DFT-r2SCAN predicts that B on C's site next to S on C's site in 4H-SiC (P63mc) (4H polytype, charge +1, on the C site with 4 Si at 1.89 Å and the C site with 4 Si at 1.88 to 1.90 Å) (remark: such values missed their lab check) has an initial-state C 1s core-level binding-energy shift relative to the perfect crystal, averaged over 2 atoms 3.5 Å from the defect center of 0.64 eV, an initial-state C 1s core-level binding energy shift relative to the pristine crystal, averaged over 4 atoms at 4.1 Å from the defect center (lower value of 2 inequivalent site types at that distance) of 0.11 eV, an average initial-state C 1s core-level shift (CLS, binding-energy scale) from pristine bulk for 2 atoms in the shell 4.1 Å from the defect center, higher in value of the shell's 2 environments of 0.63 eV, an initial-state chemical shift of the carbon 1s binding energy for one atom 4.5 Å from the centre of the defect, referenced to the perfect lattice of 0.60 eV and an initial-state chemical shift of the carbon 1s binding energy for one atom 4.7 Å from the centre of the defect, referenced to the perfect lattice of 0.07 eV.